When an adatom of O on free-standing monolayer 2H-MoS2 is calculated with r2SCAN+rVV10, the preferred charge state when the Fermi level lies at the middle of the band gap is 0.00 e. When Fe on W's site beside a vacancy of S in free-standing monolayer 2H-WS2 is calculated with dielectric-dependent range-separated hybrid r2SCAN, the preferred charge state when the Fermi level lies at the middle of the band gap is 0.00 e, the stable charge state, max. is 1 e and the lowest accessible stable charge state q is -2 e. We ran rev-vdW-DF2 on Ni on W's site in free-standing monolayer 2H-WSe2 and found that its preferred charge state when the Fermi level lies at the middle of the band gap is 0.00 e.